First-principles data

An H atom (neighbours Ga at 1.58 Å (which has 3 O), Zn at 2.07 Å (3 O); nearest O at 2.84 and 2.85 Å) at an O vacancy holding one H (charge -1; as H on metal; the missing O was bonded to 2 Ga and 1 Zn; nearest metals Ga at 1.8 Å, Zn at 2.0 Å, Ga at 2.8 Å, Zn at 3.1 Å and Zn at 3.6 Å) in InGaZnO4 (amorphous, low density, 5.24 g/cm³) was studied in DFT-r2SCAN (remark: such values missed their lab check, which had only other elements; a learned potential made the glass; it may ionize in a larger cell; metals trap two of the electrons, and in HSE06 such forms are almost never as stable as charge +1), where its quadrupole coupling C_Q of ²H equals 0.071 MHz and its field-gradient asymmetry η equals 0.17. An H atom (neighbours In at 1.84 Å (which has 4 O), In at 1.89 Å (5 O); nearest O at 2.56 and 2.75 Å) at an O vacancy holding one H (charge -1; as H on metal; the missing O was bonded to 2 In, 1 Ga and 1 Zn; nearest metals In at 1.8 Å, In at 1.9 Å, In at 2.7 Å, In at 3.3 Å and Ga at 3.6 Å) in amorphous In-Ga-Zn oxide (In:Ga:Zn = 5:1:3) was studied in HSE06 on r2SCAN geometries (remark: such values missed their lab check, which had only other elements; a learned potential made the glass; it may ionize in a larger cell; metals trap two of the electrons, and in HSE06 such forms are almost never as stable as charge +1), where its quadrupole coupling C_Q of ²H equals 0.079 MHz and its field-gradient asymmetry η equals 0.09. An H atom (neighbours In at 1.89 Å (which has 5 O), In at 1.97 Å (5 O); nearest O at 2.52 and 2.57 Å) at interstitial H (charge -1; as H on metal; nearest metals In at 1.9 Å, In at 2.0 Å, Ga at 3.0 Å, In at 3.1 Å and In at 3.4 Å) in amorphous In-Ga oxide (In:Ga = 3:1) was studied in LAK on r2SCAN geometries (remark: such values missed their lab check, which had only other elements; a learned potential made the glass; usually not the lowest form at this charge; includes a lasting rearrangement of the glass), where its quadrupole coupling C_Q of ²H equals 0.063 MHz and its field-gradient asymmetry η equals 0.07. An H atom (of a hydroxyl; nearest O at 0.971 and 2.12 Å; its O has Zn at 2.02 Å (which has 4 O), Ga at 2.03 Å (5 O), In at 2.30 Å (6 O)) at interstitial H (charge +1; as a hydroxyl; nearest metals Ga at 2.4 Å, In at 2.5 Å, Ga at 2.5 Å, Zn at 2.6 Å and Ga at 2.9 Å) in amorphous phase of In-Ga-Zn-O with 2:2:1 cation stoichiometry was studied in DFT-r2SCAN (remark: such values missed their lab check, which had only other elements; a learned potential made the glass), where its quadrupole coupling C_Q of ²H equals 0.274 MHz and its field-gradient asymmetry η equals 0.07. An H atom (neighbours In at 1.81 Å (which has 5 O), In at 2.22 Å (4 O), In at 2.36 Å (4 O); nearest O at 2.42 and 2.84 Å; H at 2.25 Å) at an O vacancy holding two H (charge 0; as two H on metals; the missing O was bonded to 4 In; nearest metals In at 2.1 Å, In at 2.2 Å, In at 2.2 Å, In at 2.3 Å and Zn at 3.5 Å) in amorphous indium zinc oxide with an atomic In:Zn ratio of 1:1 was studied in DFT-r2SCAN (remark: such values missed their lab check, which had only other elements; a learned potential made the glass), where its quadrupole coupling C_Q of ²H equals 0.055 MHz and its field-gradient asymmetry η equals 0.26. An H atom (of a hydroxyl; nearest O at 0.972 and 2.04 Å; its O has Ga at 1.88 Å (which has 5 O), In at 2.42 Å (5 O)) at interstitial H (charge -1; as a hydroxyl; nearest metals Ga at 2.4 Å, In at 2.8 Å, In at 2.9 Å, In at 3.1 Å and Ga at 3.1 Å) in amorphous phase of In-Ga-Zn-O with 3:2:1 cation stoichiometry was studied in LAK on r2SCAN geometries (remark: such values missed their lab check, which had only other elements; a learned potential made the glass; metals trap two of the electrons, and in HSE06 such forms are almost never as stable as charge +1; includes a lasting rearrangement of the glass), where its quadrupole coupling C_Q of ²H equals 0.276 MHz and its field-gradient asymmetry η equals 0.03. Within DFT-r2SCAN, an H atom (neighbours Ga at 1.52 Å (which has 4 O); nearest O at 2.40 and 2.55 Å) at an O vacancy holding one H (charge -1; as H on metal; the missing O was bonded to 3 Ga; nearest metals Ga at 1.6 Å, Ga at 1.6 Å, Ga at 2.1 Å, Ga at 3.3 Å and Ga at 3.4 Å) in amorphous-phase Ga2O3 (remark: such values missed their lab check, which had only other elements; a learned potential made the glass; metals trap two of the electrons, and in HSE06 such forms are almost never as stable as charge +1) is found to have a quadrupole coupling C_Q of ²H of 0.088 MHz and a field-gradient asymmetry η of 0.06. An H atom (neighbours In at 1.77 Å (which has 4 O); nearest O at 2.56 and 2.58 Å) at interstitial H (charge -1; as H on metal; nearest metals In at 1.8 Å, In at 2.5 Å, In at 2.9 Å, Zn at 3.3 Å and Zn at 3.5 Å) in amorphous phase of In-Ga-Zn-O with 4:1:1 cation stoichiometry was studied in LAK on r2SCAN geometries (remark: such values missed their lab check, which had only other elements; a learned potential made the glass; usually not the lowest form at this charge; includes a lasting rearrangement of the glass), where its quadrupole coupling C_Q of ²H equals 0.059 MHz and its field-gradient asymmetry η equals 0.02. An H atom (of a hydroxyl; nearest O at 0.969 and 2.13 Å; its O has Ga at 1.86 Å (which has 4 O), Zn at 2.02 Å (5 O)) at interstitial H (charge +1; as a hydroxyl; nearest metals Ga at 2.3 Å, Zn at 2.5 Å, Ga at 2.5 Å, Ga at 2.5 Å and Zn at 2.8 Å) in amorphous In-Ga-Zn oxide (In:Ga:Zn = 1:4:1) was studied in HSE06 on r2SCAN geometries (remark: such values missed their lab check, which had only other elements; a learned potential made the glass), where its quadrupole coupling C_Q of ²H equals 0.287 MHz and its field-gradient asymmetry η equals 0.06. Within HSE06 on r2SCAN geometries, an H atom (neighbours In at 1.86 Å (which has 5 O), In at 2.24 Å (5 O); nearest O at 2.53 and 2.82 Å) at interstitial H (charge -1; as H on metal; nearest metals In at 1.9 Å, In at 2.2 Å, In at 2.5 Å, In at 3.4 Å and In at 3.6 Å) in amorphous In-Ga-Zn oxide (In:Ga:Zn = 10:1:1) (remark: such values missed their lab check, which had only other elements; a learned potential made the glass; usually not the lowest form at this charge; includes a lasting rearrangement of the glass) is found to have a quadrupole coupling C_Q of ²H of 0.047 MHz and a field-gradient asymmetry η of 0.20. Within LAK on r2SCAN geometries, an H atom (of a hydroxyl; nearest O at 0.979 and 1.93 Å; its O has Ga at 1.86 Å (which has 4 O), Zn at 2.14 Å (5 O)) at interstitial H (charge -1; as a hydroxyl; nearest metals Ga at 2.3 Å, Zn at 2.5 Å, Zn at 2.8 Å, Zn at 2.9 Å and Zn at 3.0 Å) in amorphous gallium zinc oxide with an atomic Ga:Zn ratio of 1:1 (remark: such values missed their lab check, which had only other elements; a learned potential made the glass; metals trap two of the electrons, and in HSE06 such forms are almost never as stable as charge +1; includes a lasting rearrangement of the glass) is found to have a quadrupole coupling C_Q of ²H of 0.251 MHz and a field-gradient asymmetry η of 0.12. An H atom (of a hydroxyl; nearest O at 0.968 and 2.22 Å; its O has Zn at 2.05 Å (which has 4 O), Zn at 2.09 Å (4 O), Zn at 2.13 Å (5 O)) at interstitial H (charge +1; as a hydroxyl; nearest metals Zn at 2.3 Å, Zn at 2.4 Å, Zn at 2.5 Å, Zn at 2.6 Å and Zn at 2.7 Å) in amorphous indium zinc oxide with an atomic In:Zn ratio of 1:3 was studied in LAK on r2SCAN geometries (remark: such values missed their lab check, which had only other elements; a learned potential made the glass), where its quadrupole coupling C_Q of ²H equals 0.296 MHz and its field-gradient asymmetry η equals 0.01. An H atom (of a hydroxyl; nearest O at 1.019 and 1.52 Å; its O has Ga at 1.85 Å (which has 4 O), Ga at 1.97 Å (5 O)) at interstitial H (charge -1; as a hydroxyl; nearest metals Ga at 2.5 Å, Ga at 2.5 Å, Ga at 2.7 Å, Ga at 3.0 Å and Ga at 3.1 Å) in amorphous indium gallium oxide with an atomic In:Ga ratio of 1:5 was studied in LAK on r2SCAN geometries (remark: such values missed their lab check, which had only other elements; a learned potential made the glass; metals trap two of the electrons, and in HSE06 such forms are almost never as stable as charge +1; includes a lasting rearrangement of the glass), where its quadrupole coupling C_Q of ²H equals 0.150 MHz and its field-gradient asymmetry η equals 0.16. An H atom (of a hydroxyl; nearest O at 0.969 and 2.32 Å; its O has Ga at 2.15 Å (which has 5 O), In at 2.19 Å (6 O), In at 2.27 Å (3 O)) at interstitial H (charge -1; as a hydroxyl; nearest metals In at 2.6 Å, Ga at 2.6 Å, In at 2.6 Å, Ga at 2.9 Å and Ga at 3.3 Å) in amorphous phase of In-Ga-Zn-O with 1:2:1 cation stoichiometry was studied in LAK on r2SCAN geometries (remark: such values missed their lab check, which had only other elements; a learned potential made the glass; metals trap two of the electrons, and in HSE06 such forms are almost never as stable as charge +1; includes a lasting rearrangement of the glass), where its quadrupole coupling C_Q of ²H equals 0.288 MHz and its field-gradient asymmetry η equals 0.01. Within LAK on r2SCAN geometries, an H atom (of a hydroxyl; nearest O at 0.984 and 1.89 Å; its O has Zn at 1.97 Å (which has 4 O), In at 2.11 Å (6 O)) at interstitial H (charge +1; as a hydroxyl; nearest metals Zn at 2.5 Å, In at 2.7 Å, Zn at 2.8 Å, Ga at 3.0 Å and Zn at 3.0 Å) in amorphous phase of In-Ga-Zn-O with 1:3:2 cation stoichiometry (remark: such values missed their lab check, which had only other elements; a learned potential made the glass) is found to have a quadrupole coupling C_Q of ²H of 0.236 MHz and a field-gradient asymmetry η of 0.07. Within DFT-r2SCAN, an H atom (of a hydroxyl; nearest O at 0.973 and 2.26 Å; its O has Ga at 1.95 Å (which has 5 O), Ga at 1.99 Å (6 O), Zn at 2.38 Å (5 O)) at an O vacancy holding two H (charge +2; as one H on metal and a hydroxyl; the missing O was bonded to 4 In; nearest metals In at 2.0 Å, In at 2.3 Å, In at 2.4 Å, In at 2.7 Å and In at 3.6 Å) in amorphous phase of In-Ga-Zn-O with 2:1:1 cation stoichiometry (remark: such values missed their lab check, which had only other elements; a learned potential made the glass) is found to have a quadrupole coupling C_Q of ²H of 0.271 MHz and a field-gradient asymmetry η of 0.05.